Simulation summary

Crystal & Space group & System & Theory & Remark & Result & experiment \\
\hline
Ca2MgS3 & P-3m1, No. 164 & zinc-for-magnesium substitution, 1 out of 4 & N12 & - & theoretical widest gap in the density of states around E_F 2.573 eV; theoretical highest occupied to lowest unoccupied eigenvalue gap 2.573 eV & - \\
FeMnTa2 (110) surface & P4/mmm, No. 123 & film thickness 4.3 Å & DFT-PBEsol & - & work function 4.5 eV & - \\
Lu4SiCCl4 & P2/m & - & SCAN+rVV10 & - & E_form -1.7 eV atom⁻¹ & - \\
ordered Mg0.5Zn0.5SiAs2 & Ama2, No. 40 & - & DFT-PBEsol & - & arithmetic mean of the Voigt and Reuss shear moduli 24.65 GPa; E_Hill 65.36 GPa; highest Gamma-point phonon wavenumber of the calculated cell 442.0 cm-1; Poisson's ratio ν_H in the Hill approximation 0.326; polycrystalline longitudinal elastic wave velocity v_l 4.840 km/s; aggregate shear-wave velocity V_S 2.460 km/s & - \\
Al3PdSr (100) surface & I4mm, No. 107 & film thickness 8.7 Å & optB86b-vdW & - & work function 3.9 eV & - \\
CrIrMnSi & F-43m, No. 216 & - & SevenNet-0 (machine-learned potential) & - & arithmetic mean of the Voigt and Reuss shear moduli 52.63 GPa; E_Hill 147.4 GPa; second-order elastic constant C11 298.3 GPa; second-order elastic constant C12 220.2 GPa; second-order elastic constant C44 64.25 GPa; Poisson's ratio ν_H in the Hill approximation 0.400 & - \\
Cu4In & Imma, No. 74 & - & DFT-HSE06 & - & D(E) averaged from about 0.2 eV below to about 0.2 eV above E_F 0.240 states/eV per atom & - \\
As2B4PSb & Pmm2, No. 25 & silicon-for-phosphorus substitution, 1 out of 8 & PET-MAD-S 1.6 (machine-learned potential) & - & energy of substitution 1.0 eV & - \\
B6N5P & Pmm2, No. 25 & neutral boron monovacancy (site 2 of 4), supercell size: 48 atoms & DFT-r2SCAN & - & average outward movement of the atoms coordinating the defect site 0.224 angstrom; largest atomic shift in the host crystal 0.323 angstrom & - \\
O4PuSr & R-3m, No. 166 & - & DFT-r2SCAN & doubtful & D(E) averaged from about 0.4 eV below to about 0.4 eV above E_F 0.273 states/eV per atom; spin polarization P close to the Fermi level 99.98 % & - \\
Al4Ge2La3 (010) surface & C2/m, No. 12 & film thickness 8.6 Å & PET-OMat-S (machine-learned potential) & - & surface formation energy 1.0 J m-2 & - \\
gahnite (zinc aluminate) & - & calcium-for-zinc substitution, 1 out of 8 & HSEsol & - & theoretical widest gap in the density of states around E_F 5.905 eV; theoretical highest occupied to lowest unoccupied eigenvalue gap 5.905 eV & - \\
FeMoNiPt & I-4m2, No. 119 & - & MACE-MPA-0 (machine-learned potential) & - & E_form -0.2 eV atom⁻¹ & - \\
L12 Pt3Ti & - & - & rev-vdW-DF2 & - & D(E) averaged from about 0.4 eV below to about 0.4 eV above E_F 0.784 states/eV per atom & - \\
Ag3Cl4Li & I-42m, No. 121 & - & HLE16 & - & theoretical electronic band gap 4.6 eV & - \\
NiO5Ti2 (001) surface & Cmcm, No. 63 & film thickness 14.8 Å & DFT-r2SCAN & - & E_vac − E_VBM 4.9 eV & - \\
Ga4NP3 & Pmm2, No. 25 & sulfur-for-phosphorus substitution (site 1 of 2), 1 out of 12 & DFT-PBEsol & - & D(E) averaged from about 0.4 eV below to about 0.4 eV above E_F 0.104 states/eV per atom & - \\
tritin tetraoxide (Sn3O4) & Pbam, No. 55 & neutral oxygen monovacancy (site 2 of 2), supercell size: 42 atoms & DFT-HSE06 & - & theoretical widest gap in the density of states around E_F 1.336 eV; theoretical highest occupied to lowest unoccupied eigenvalue gap 1.336 eV & undoped Sn3O4 (phase not stated): band gap = 2.9 eV (approximate value) \\
diindium pentatelluride(II) & - & 2D sheet, thickness of 2 layers & r2SCAN+D3(BJ) & - & E_vac − E_VBM 5.2 eV & - \\
Pd7ZnAs2Te2 & C2/m & Pt substituting for Pd (6-fold site), 1 in 28 & DFT-PBEsol & - & energy of substitution 0.0 eV & - \\
Ba5Rh2Au & Fmmm & neutral Rh interstitial, 32-atom cell & HSE12 & - & D(E) averaged from about 0.4 eV below to about 0.4 eV above E_F 0.471 states/eV per atom & - \\
β-digallium triselenide & Cc, No. 9 & cobalt-for-gallium substitution (site 2 of 2), 1 out of 12 & DFT-HSE06 & - & theoretical widest gap in the density of states around E_F 1.686 eV; theoretical highest occupied to lowest unoccupied eigenvalue gap 0.367 eV; total magnetic moment per cell 2 Bohr magnetons; max. atomic spin moment m_s 2.453 Bohr magnetons & undoped Ga2Se3 (β, Cc): band gap = 1.98 eV (300 K, electrical) \\
La3Rh8Sr & R3m, No. 160 & neutral lanthanum monovacancy (next to 4 La and 12 Rh), supercell size: 36 atoms & DFT-r2SCAN & - & average outward movement of the atoms coordinating the defect site -0.084 angstrom; largest atomic shift in the host crystal 0.589 angstrom & - \\
Fe3Ga & - & (10-10) film, about 13 Å thick, with Co for the outermost Fe & BEEF-vdW & - & theoretical electronic band gap 0.0 eV & - \\
dititanium carbide (Ti2C) & R-3m, No. 166 & nitrogen-for-carbon substitution, 1 out of 12 & DFT-PBEsol & doubtful: it relaxed to a cell whose proportions differ from the given one's by over 8% & D(E) averaged from about 0.4 eV below to about 0.4 eV above E_F 0.652 states/eV per atom & - \\
Sc4Au3Sn & R-3m & Zn substituting for Sn, 1 in 4 & DFT-r2SCAN & - & lattice parameter a 4.841 angstrom; c-axis lattice parameter 23.59 angstrom; mean dopant-site bond length (CN = 14) 3.075 angstrom; relative change in volume per atom -2.204 % & - \\
CV3 (010) surface & Pnma, No. 62 & film thickness 9.8 Å & DFT-PBEsol & - & work function 4.0 eV & - \\
Mo2Rh12SnGe & I4/mmm & - & DFT-r2SCAN & - & E_form -0.3 eV atom⁻¹ & - \\
CaY2Pd & P4/mmm & (110) surface, 5.0 Å film & DFT-PBEsol & - & surface formation energy 0.8 J m-2 & - \\
Al4CuIrRu2 & P4/mmm, No. 123 & cadmium-for-aluminum substitution, 1 out of 16 & DFT-HSE06 & - & D(E) averaged from about 0.4 eV below to about 0.4 eV above E_F 0.217 states/eV per atom & - \\
ClHSZr & R3m, No. 160 & neutral antisite chlorine on the sulfur sublattice, supercell size: 28 atoms & DFT (LDA) & - & theoretical widest gap in the density of states around E_F 2.121 eV; theoretical highest occupied to lowest unoccupied eigenvalue gap 0.000 eV & - \\
Br2S2Zr & C2/m, No. 12 & 2D sheet, 1 monolayer & HSE06+D3 & - & mean nearest-neighbour distance 2.419 angstrom; thickness d from the bottommost to the topmost atom 3.945 angstrom; lattice parameter a 6.774 angstrom; b 12.04 angstrom & - \\